First-principles data

According to RPBE//rev-vdW-DF2, the reaction CH3* → CH2* + H* on Si-terminated C54-TiSi2(111) has an Ea from the adsorbed reactant of 0.96 eV. According to PBE0-D3(BJ)//ωB97X-D3(BJ), gaseous HfCpCl⁻ (doublet, anion of: chloro(cyclopentadienyl)hafnium) has a relative electronic energy of the quartet state (doublet = 0) of 0.11 eV.